First-principles data

Hf_W–V_S complex in free-standing monolayer 2H-WS$_2$ by r2SCAN+rVV10 → equilibrium charge state at midgap -1 e
freestanding 2H-phase WSe$_2$ monolayer with one Se atom replaced by W under 2% in-plane biaxial tension by dielectric-dependent range-separated hybrid r2SCAN → equilibrium charge state at midgap 0.00 e, most positive thermodynamically stable charge 1 e, stable charge state, min. -1 e
W_Mo–V_S complex in free-standing monolayer 2H-MoS$_2$ by rev-vdW-DF2 → equilibrium charge state at midgap 0.00 e